DFT results

a substrate-free HfO2 film 6 cation layers thick, cut parallel to the (001) plane of the antipolar Pbca crystal (hkl with respect to a = 10.0 Å, b = 5.2 Å, c = 5.0 Å, bare surfaces, 1 Si on Hf sites per 52 Å² supercell, dopants in cation layer 2 from the surface) was studied in r2SCAN on r2SCAN+rVV10 geometries (remark: the same calculation in r2SCAN+rVV10 missed its lab check; includes a lasting rearrangement of the host), where its silicon segregation energy ΔE_seg (zero at the film center, negative = more stable) equals -1.418 eV per Si.